Simulation summary

| Crystal | Case | Method | Remark | Energy relative to the bulk rock salt (Fm-3m) phase and free H2O at 0 K [meV per cation] |
|---|---|---|---|---|
| unsupported MgO(110) film (NaCl structure, Fm-3m, 10 cation layers) | (2×2) cell, 1 H2O(ads)/50 Å² on each side | one-shot HSE06 on r2SCAN+rVV10 orbitals and geometries | not checked against measurements | 248.8 |